DFT results

Q: What does rMS-RPBEl give for AgLa2Y (P4mm, No. 99)?
A: The formation energy is -0.14 eV/atom.

Task: estimate the DFT (LDA) result for Ag2HgGeS2Te2 (Fmm2).
Answer: formation energy -0.14 eV/atom

Task: estimate the SevenNet-0 (machine-learned potential) result for ZrPt2Zn (P4/mmm, No. 123).
Answer: bulk modulus 196 GPa

Q: What does DFT-HSE06 give for Cu2O (Fm-3m)?
A: The density of states within about 0.2 eV of the Fermi level is 0.615 states/eV per atom and the mean Fermi velocity is 1.108 10⁵ m/s.

Q: What does DFT-HSE06 give for Mn5SbTe2 (I4/mmm, No. 139) (remark: doubtful: it includes the strain energy of another functional's geometry)?
A: The formation energy is 0.16 eV/atom.

Q: What does DFT-r2SCAN give for Au4AgSn3 (Pmm2, No. 25) (ε_[001] = +2%, uniaxial)?
A: The density of states within about 0.2 eV of the Fermi level is 0.369 states/eV per atom, the energy relative to the unstrained cell is 0.596 meV/atom and the uniaxial stress, positive in tension is 0.361 GPa.

Task: estimate the DFT-PBEsol result for W3Cr (Cmmm, No. 65).
Answer: density of states within about 0.2 eV of the Fermi level 0.599 states/eV per atom, mean Fermi velocity 5.647 10⁵ m/s, shear modulus (Hill average) 146.5 GPa, Young's modulus (Hill average) 379.1 GPa, Poisson's ratio (Hill average) 0.294 and longitudinal speed of sound in a polycrystal 5.425 km/s

Q: What does DFT-PBEsol give for Al3PAs2 (P3m1)?
A: The lowest optical phonon at the zone centre (negative if imaginary) is 65.37 cm⁻¹, the mean electronic relative permittivity is 9.145, the long-wavelength refractive index (mean over directions) is 3.024 and the birefringence (extraordinary less ordinary index) is -0.002.

Q: What does DFT-PBEsol give for L12 CrPd3 (Pm-3m, No. 221) (+6.75% shear deformation between [110] and [001]) (remark: not the ground state)?
A: The density of states within about 0.2 eV of the Fermi level is 1.300 states/eV per atom, the mean Fermi velocity is 2.547 10⁵ m/s, the spin polarisation near the Fermi level is 57.23 %, the largest spin moment on one atom is 2.688 μB, the energy relative to the unstrained cell is 23.83 meV/atom and the shear stress is 7.965 GPa.

Q: What does DFT-PBEsol give for PdAu2Sn4 (R-3m, No. 166) (ε_[0001] = +1%, uniaxial)?
A: The volume is 22.6 Å³/atom.

Task: estimate the DFT-r2SCAN result for Ge3HfO8 (C2/m, No. 12).
Answer: shear modulus (Hill average) 131.1 GPa, Young's modulus (Hill average) 333.4 GPa, Poisson's ratio (Hill average) 0.272, longitudinal speed of sound in a polycrystal 7.631 km/s and transverse speed of sound in a polycrystal 4.269 km/s

Q: What does DFT-PBEsol give for Zn7Sb (P-6m2) (remark: doubtful)?
A: The density of states within about 0.2 eV of the Fermi level is 0.382 states/eV per atom.